Computed values

GeSi2C2Sn (P3m1, #156), Ga incorporated on the Ge sublattice, on 1 of 4 sublattice sites
functional: PBE
mean density of states in a window of roughly ±0.4 eV centred on E_F: 0.128 states/eV per atom